First-principles data

Task: estimate the RPBE result for Fe5 cluster adsorbed on the bare TiN(111) surface with Ti termination (no reaction with the surface) (remark: the same calculation in r2SCAN+rVV10 missed its lab check; the slab's magnetism may be an artefact; its magnetic state differs between methods).
Answer: energy of the heaped or upright form less the flat-lying form 1.03 eV

Task: estimate the r2SCAN result for Al_Hf in the W(110)–m-HfO2(010)–W(110) capacitor stack (3.0 Å off the electrode's outermost plane at interface 1, site: 5 O, 9.4×10¹³ per cm²) (remark: one site in one model; not checked against measurements).
Answer: defect formation energy with EF at the electrode's Fermi level, referenced to bulk fcc Al and hcp Hf 0.82 eV

Q: What does r2SCAN give for a Zn atom (bonded to 4 O; 2.67 Å from the defect) at interstitial H (charge -1; as H on metal; nearest metals In at 2.0 Å, In at 2.1 Å, Zn at 2.4 Å, Zn at 2.6 Å and Zn at 2.7 Å) in amorphous In-Zn oxide (In:Zn = 1:3) (remark: such values missed their lab check; a learned potential made the glass; usually not the lowest form at this charge)?
A: The ⁶⁷Zn quadrupole coupling constant (C_Q) is 22.7 MHz and the electric field gradient asymmetry parameter is 0.80.

Q: What does r²SCAN+rVV10 give for vacancy-compensated Ca-doped Pca2₁ ZrO2, Ca on 3.12% of cation sites and vacancies on 1.56% of O sites ((111) film, 0% biaxial strain, one Zr31CaO63 SQS, lowest-barrier unconstrained switching path found, 32 f.u.) (remark: not checked against measurements)?
A: The barrier height for polarization switching is 27.2 meV per formula unit.

Q: What does ωB97M-V without VV10//ωB97X-D3(BJ) give for gaseous InBr3(NCMe) (name: (acetonitrile)tribromoindium)?
A: The magnitude of the dipole moment is 9.15 D.

Task: estimate the CCSD(T)//PBE0-D3(BJ) result for the gas-phase reaction W(PF3)3 → W(PF3)2 + PF3.
Answer: bond dissociation enthalpy, ΔH_298 285.5 kJ mol⁻¹

Task: estimate the LDA result for anatase-phase TiO2 in which 2 In and 2 Sb replace Ti atoms in a cell of 8 formula units (lowest in energy of the arrangements tried, relaxed to σij = 0, P2221 space group, ideal anatase frame with a ≤ b, one domain, fixed-strain response at 0 K) (remark: the same calculation in r2SCAN+rVV10 missed its lab check).
Answer: mean zero-frequency dielectric permittivity ε(0) 18.4, static dielectric constant along a 19.5, total (electronic + ionic) dielectric constant along b 19.5 and zero-frequency relative permittivity for E ∥ c 16.3

Q: What does r²SCAN+rVV10 give for one Nb atom on a perfect, vacancy-free 1T-SnS2 ML sheet (freestanding) (remark: not checked against measurements; may not be converged; a trap on the path costs more to leave; assumes that the spin changes freely)?
A: The cross-layer diffusion barrier starting at the landing site is 1.82 eV.

Task: estimate the LC-ωPBE-D3(BJ)/SMD//B3LYP-D4 result for the aqueous cleavage of the Si-C bond of Si(OH)3-CH3 (a cluster model of a low-k organosilicate) by NH2O⁻ (3 further explicit waters, etchant at 1 mol/L, associative path) (remark: this method missed its lab check).
Answer: reactant-complex free energy at 25 °C, referenced to the free reactants -8.6 kJ mol⁻¹, Gibbs free energy of the first transition state (Si-O bond formation) relative to the separated reactants at 25 °C 31.2 kJ mol⁻¹, free energy ΔG of the reaction intermediate referenced to infinitely separated reactants (adduct, 25 °C) 24.8 kJ mol⁻¹, G_rel(TS2) at 25 °C (Si–C bond rupture and H transfer, separated reactants = 0) 137.0 kJ mol⁻¹ and Gibbs free energy of the product complex relative to the separated reactants at 25 °C -86.2 kJ mol⁻¹

Task: estimate the LDA result for perovskite CaTiO3 with 4 Y for Ca and 4 Al for Ti in 8 formula units (one quasi-random cell, stress-free, space group P1, pseudocubic axes a ≤ b ≤ c, single domain at 0 K and fixed strain) (remark: the same calculation in r2SCAN+rVV10 missed its lab check; the perovskite cell's tilts and polarity may come from its cation order; the cell is polar, so this may be a frozen ferroelectric's response; r2SCAN+rVV10 overestimates undoped CaTiO3's permittivity).
Answer: mean zero-frequency dielectric permittivity ε(0) 31.3, static dielectric constant along a 32.9, total (electronic + ionic) dielectric constant along b 29.0 and zero-frequency relative permittivity for E ∥ c 32.0

Q: What does rev-vdW-DF2 give for the band of the Si-O stretch of OH bonded to Si (mixed with the motion of the slab's own bonds; bend of OH bonded to Si; one mode per cell) at the reacting site before the step O-HfCl3* + H2S → O-HfCl2(SH)* + HCl (earlier: HfCl4 binds at O-H and loses Cl as HCl) on α-cristobalite SiO2(101) with 4.9 single silanols per nm² (1.6 nm² cell)?
A: The avg. bond length (stretching bonds) is 1.633 Å.

Task: estimate the scalar-relativistic r²SCAN result for a single gas-phase pair of neutral Cu and Bi atoms (pair energy minus the sum of the isolated-atom energies, lowest state found) (remark: not checked against measurements; lacks spin-orbit coupling, which matters here).
Answer: interaction energy at a separation of 1.8 Å 3.092 eV, interaction energy at a separation of 2 Å -0.356 eV and interaction energy at a separation of 2.2 Å -1.664 eV